[PBEsol ΔSCF on r²SCAN+rVV10 geometries] bare NiSi(010), in the setting Pnma, whose b is the shortest axis, surface Ni atom (bonded to 5 Si, and to Cl of the adsorbate; level with the adsorbate-free surface's top heavy atom) beside reacted SnCl4 (split into Cl2Sn (on Ni and Si) and 2 × Cl (on Si)), coverage 0.89 per nm² (remark: its lab check passed, but had no case like this; the thin slab distorts; the surface is metastable, as it has a lower form; other products may be lower): EB(Ni 2p3/2) − EB(substrate Ni 2p3/2) = -1.14 eV